Crystal & Symmetry & Theory & Formation enthalpy [eV/atom] \\
\hline
SnAg4Te4 & I-42m & PET-OMat-S (machine-learned potential) & 0.0 \\